First-principles data

| Compound | Symmetry | System | Functional | Result | experiment |
|---|---|---|---|---|---|
| Zr36SiO36 | Cm, no. 8 | - | PBEsol | density 6.95 g/cm³; energy above competing phases 71 meV/atom; states at Fermi level 0.06 per eV per atom | - |
| MgTe2 | Pbca, no. 61 | - | r²SCAN+rVV10 | density 5.22 g/cm³; energy above competing phases 24 meV/atom; cohesive energy 2.95 eV/atom | - |
| InBiO4 | P-421m, no. 113 | - | r2SCAN | density 8.01 g/cm³; energy above competing phases 28 meV/atom; cohesive energy 3.97 eV/atom | - |
| SnCd4Zr5B8 | P3m1, no. 156 | - | r2SCAN | density 7.19 g/cm³; cohesive energy 5.46 eV/atom; states at Fermi level 0.224 per eV per atom | - |
| TcDyNa2O6 | P21/c, no. 14 | - | r2SCAN | density 5.36 g/cm³; energy above competing phases 102 meV/atom | - |
| CuNi3H | Pm-3m, no. 221 | - | r2SCAN | density 8.91 g/cm³; energy above competing phases 42 meV/atom; cohesive energy 3.99 eV/atom; states at Fermi level 0.72 per eV per atom | - |
| Ti2Pb3O7 | Pmm2, no. 25 | - | r²SCAN+rVV10 | density 8.22 g/cm³; energy above competing phases 7 meV/atom; cohesive energy 5.63 eV/atom | - |
| PbSi9O20 | I-4, no. 82 | - | r2SCAN | density 2.79 g/cm³; energy above competing phases 57 meV/atom; cohesive energy 6.15 eV/atom | - |
| Hg2Zn2Ti9N8 | R-3m | no spin | r2SCAN | density 7.37 g/cm³; cohesive energy 5.51 eV/atom; states at Fermi level 0.461 per eV per atom | - |
| OsMgSr2Si2 | P4/nmm, no. 129 | - | r2SCAN | density 5.15 g/cm³; energy above competing phases 39 meV/atom; cohesive energy 4.24 eV/atom; states at Fermi level 0.18 per eV per atom | - |
| BaSiC3 | P63/mmc | - | r2SCAN | density 4.10 g/cm³; energy above competing phases 17 meV/atom; cohesive energy 6.15 eV/atom; states at Fermi level 0.31 per eV per atom | - |
| BiAc3Se3 | R3c, no. 161 | - | r2SCAN | density 8.37 g/cm³; energy above competing phases 29 meV/atom; cohesive energy 4.96 eV/atom | - |
| In2Zr6N | Fm-3m, no. 225 | - | r2SCAN | density 7.19 g/cm³; energy above competing phases 79 meV/atom; cohesive energy 5.50 eV/atom; states at Fermi level 0.91 per eV per atom | - |
| monoclinic NbO5P | - | - | r2SCAN | density 3.39 g/cm³; energy above competing phases -39 meV/atom; cohesive energy 6.13 eV/atom | - |
| cubic CeP2O7 | - | - | r²SCAN+U | density 3.01 g/cm³; energy above competing phases 8 meV/atom | - |
| NbCrCoNiO6 | R3, no. 146 | - | r²SCAN+rVV10 | density 5.83 g/cm³; energy above competing phases 67 meV/atom; cohesive energy 5.86 eV/atom | - |
| FeAcO3 | Pm-3m, no. 221 | - | r2SCAN | density 8.76 g/cm³; energy above competing phases 9 meV/atom; cohesive energy 6.13 eV/atom | - |
| SnS | P213 | no spin | r²SCAN+rVV10 | density 4.70 g/cm³; cohesive energy 3.74 eV/atom | SnS (Pnma): cohesive energy = 682 kJ/mol (heats of formation); SnS (orthorhombic, Pnma): density = 5.2 g/cm³ |
| rock-salt VC | Fm-3m, no. 225 | - | r2SCAN | density 5.87 g/cm³; energy above competing phases 73 meV/atom; cohesive energy 6.67 eV/atom; states at Fermi level 0.54 per eV per atom | density = 5.77 g/cm³ (specific gravity), cohesive energy = 6.865 eV per atom (NaCl-type) |
| KAgBeSiS4 | I-4 | - | r2SCAN | density 3.15 g/cm³; cohesive energy 3.91 eV/atom | - |
| TlGaO2 | R-3m | - | r2SCAN | density 9.69 g/cm³; energy above competing phases 167 meV/atom; cohesive energy 4.05 eV/atom | - |
| Nb7O8 | Cmmm, no. 65 | - | r2SCAN | density 6.93 g/cm³; energy above competing phases 9 meV/atom; cohesive energy 6.85 eV/atom; states at Fermi level 0.22 per eV per atom | - |
| As2Se3 | C2/m | - | r²SCAN+rVV10 | density 5.31 g/cm³; energy above competing phases 14 meV/atom; cohesive energy 2.97 eV/atom | As2Se3 (monoclinic, P21/c): density = 4.85 g/cm³ (single crystal, 293 K); As2Se3 (phase not stated): cohesive energy = 2.93 eV per atom (heats of formation) |
| Ni14Nb2Ta2TiTe | I4mm, no. 107 | - | r2SCAN | density 10.08 g/cm³; energy above competing phases 108 meV/atom; cohesive energy 5.30 eV/atom; states at Fermi level 0.46 per eV per atom | - |